Calculations on an In-for-Al substitution (In(Al)) in Al3Sc [Pm-3m, cubic] with RPBE on r²SCAN geometries (remark: not checked against measurements) yield a solution energy (against bulk In and bulk Al) of 0.56 eV.
With r²SCAN on r²SCAN+rVV10 geometries, we obtain for one Cl2 molecule in Si32P4O74 model of phosphosilicate glass with one phosphorus atom per eight silicon atoms (deepest energy well in a single cell, centered 3.07 Å from the closest atom of the undisturbed matrix, with a closest contact of 3.00 Å between Cl and O) (remark: not checked against measurements; the glass is a bond-switching model) a solution energy (from the free gas, negative if bound) of -0.17 eV.
With DD-PBE0 on r²SCAN geometries, we obtain for an excess Ru atom in BPSG with B:P:Si = 3:2:14 (charge state q = +2, electron chemical potential at midgap, average over the cells' most stable sites) (remark: not checked against measurements; the glass is a bond-switching model) a solution energy (against a free Ru atom) of -1.95 eV.
With PBEsol on r²SCAN geometries, we obtain for Cu_i in amorphous Ta50Si20N30 (inserted into the largest voids, then relaxed, average over sites) (remark: not checked against measurements; a learned potential made the glass) a solution energy (against bulk Cu) of 0.45 eV.
Calculations on one CO2 molecule in amorphous SiO2 (low density) (most stable site in a single supercell, center 3.18 Å from the nearest unperturbed host atom, shortest guest–host distance d(O–O) = 2.97 Å) with rev-vdW-DF2 on r²SCAN+rVV10 geometries (remark: not checked against measurements; the glass is a bond-switching model) yield a solution energy (from the free gas, negative if bound) of -0.42 eV.
Calculations on a Cu-for-Ir substitution (Cu(Ir)) in IrO2 [P42/mnm, tetragonal] (rich limits from the elemental reference phases or the onset of spontaneous vacancy formation, neglecting secondary compound phases) with RPBE on r²SCAN geometries (remark: not checked against measurements; a structure wasn't relaxed in its final electronic state) yield a solution energy (Ir-rich, Cu from bulk Cu) of 0.68 eV and a solution energy (O-rich, Cu from bulk Cu) of -1.15 eV.
Calculations on one excess In atom in hydrogenated a-Si with 10% H (charge state q = +3, electron chemical potential at midgap, average over the cells' most stable sites) with DFT-r2SCAN (remark: not checked against measurements; a learned potential made the glass; charge or spin leaves the guest in some cells) yield a solution energy (against bulk In) of 1.70 eV and a solution energy (against a free In atom) of -0.70 eV.
Calculations on one Cl2 molecule in amorphous SiOCN with 11% H (modelled as Si40O40N18C10H14) (at one cell's lowest site, centred 3.14 Å from the nearest atom of the undisturbed glass, closest contact Cl to H 2.40 Å) with r²SCAN+rVV10 (remark: not checked against measurements; the glass is a bond-switching model; for the intact gas, which may also react with the glass) yield a solution energy (from the free gas, negative if bound) of -0.76 eV and a zero-point correction to the solution energy of 0.02 eV.
Calculations on one Ne atom in Si27C18O45H54 model of organosilicate glass (SiCOH) with a methyl-to-silicon ratio of 2:3 (deepest energy well in a single cell, centered 2.87 Å from the closest atom of the undisturbed matrix, with a closest contact of 2.90 Å between Ne and H) with r²SCAN on r²SCAN+rVV10 geometries (remark: not checked against measurements; the glass is a bond-switching model) yield a solution energy (from the free gas, negative if bound) of -0.07 eV.
With DFT-r2SCAN, we obtain for interstitial N in TiSi2 [Fddd] (most stable site, N next to 2 Si and 1 Ti, N taken from NH3 with release of H2) (remark: not checked against measurements) a solution energy (without zero-point energy) of 1.56 eV and a solution energy (with zero-point energy) of 1.15 eV.
With r²SCAN+rVV10 on rescaled r²SCAN geometries, we obtain for N bound to a monovacancy in W [Im-3m, cubic] (nitrogen uptake from NH3 with H2 evolution, at a site bordered by 5 W, counting the cost of creating the vacancy) (remark: not checked against measurements) a solution energy (without zero-point energy) of 3.41 eV and a solution energy (with zero-point energy from r2SCAN) of 2.99 eV.
Calculations on interstitial Ru (Ru(i)) in WN [Pm-3m, cubic] with optB86b-vdW on r²SCAN geometries (remark: not checked against measurements) yield a solution energy (against bulk Ru) of 1.70 eV.
With PBEsol on rescaled r²SCAN geometries, we obtain for H bound to the Si vacancy in VSi2 [P6222, hexagonal] (H neighboring 2 V and 1 Si, vacancy creation included, reference states: H2(g) for added H, elemental silicon for removed Si) (remark: not checked against measurements) a solution energy (without zero-point energy) of 2.23 eV and a solution energy (with zero-point energy from r2SCAN) of 2.26 eV.
Calculations on an extra Ti atom in amorphous W2N (relaxed from the largest voids, mean over sites) with RPBE on r²SCAN geometries (remark: not checked against measurements; a learned potential made the glass; the glass settled further at some sites) yield a solution energy (against bulk Ti) of -1.47 eV.
With RPBE on rescaled r²SCAN geometries, we obtain for N bound to the Si vacancy in TiSi [Pnma, orthorhombic] (N adjacent to 5 Ti, relative to the defect-free crystal and gas-phase N2, pure Si as reservoir for the removed Si) (remark: not checked against measurements) a solution energy (without zero-point energy) of 1.07 eV and a solution energy (with zero-point energy from r2SCAN) of 1.08 eV.
With r²SCAN on r²SCAN+rVV10 geometries, we obtain for one Ar atom in non-crystalline HfO2 (deepest energy well in a single cell, centered 2.24 Å from the closest atom of the undisturbed matrix, with a closest contact of 2.58 Å between Ar and O) (remark: not checked against measurements; a learned potential made the glass) a solution energy (from the free gas, negative if bound) of 1.77 eV.
With RPBE on r²SCAN geometries, we obtain for interstitial Mg (Mg(i)) in WSi2 [I4/mmm, tetragonal] (remark: not checked against measurements; may not be converged with the cell's size; it pushes an atom of Si off its site) a solution energy (against bulk Mg) of 6.53 eV.
With r²SCAN+rVV10 on r²SCAN geometries, we obtain for Si-rich a-SiN:H (13% H) containing one added In atom (charge state q = +1, electron chemical potential at midgap, average over the cells' most stable sites) (remark: not checked against measurements; the glass is a bond-switching model) a solution energy (against bulk In) of 1.02 eV and a solution energy (against a free In atom) of -1.62 eV.
With DFT-r2SCAN, we obtain for a Co-for-Ti substitution (Co(Ti)) in Ti5Si3 [P63/mcm, hexagonal] (most favorable crystallographically distinct site, rich conditions limited only by the pure elements or spontaneous vacancies, no other intermetallics or compounds included) (remark: not checked against measurements) a solution energy (Ti-rich, Co from bulk Co) of 0.98 eV and a solution energy (Si-rich, Co from bulk Co) of -0.32 eV.
With RPBE on rescaled r²SCAN geometries, we obtain for interstitial B in Ti2AlC [P63/mmc] (most stable site, B next to 3 Al, B taken from B2H6 with release of H2) (remark: not checked against measurements) a solution energy (without zero-point energy) of 0.52 eV and a solution energy (with zero-point energy from r2SCAN) of 0.17 eV.
Calculations on an extra Li atom in hydrogenated amorphous silicon carbonitride (SiCN:H) with 39% H (charge +1, Fermi level at mid-gap, mean over cells' lowest sites) with DFT-r2SCAN (remark: not checked against measurements; the glass is a bond-switching model; the glass settled further in some cells) yield a solution energy (against bulk Li) of -0.51 eV and a solution energy (against a free Li atom) of -2.09 eV.
With PBEsol on r²SCAN geometries, we obtain for Ru_i in amorphous Ga2O3 (charge state q = +1, electron chemical potential at midgap, average over the cells' most stable sites) (remark: not checked against measurements; a learned potential made the glass; an electronic state is unsure) a solution energy (against bulk Ru) of 1.85 eV and a solution energy (against a free Ru atom) of -5.92 eV.
With RPBE on r²SCAN geometries, we obtain for Ir_i in amorphous TiB2 (inserted into the largest voids, then relaxed, average over sites) (remark: not checked against measurements; a learned potential made the glass; the glass settled further at some sites) a solution energy (against bulk Ir) of -1.01 eV.
Calculations on B bound to a monovacancy in Ir [Fm-3m, cubic] (5-fold Ir-coordinated B, including the cost of creating the vacancy, α-rhombohedral B reference state) with PBEsol on rescaled r²SCAN geometries (remark: not checked against measurements) yield a solution energy (without zero-point energy) of 1.65 eV.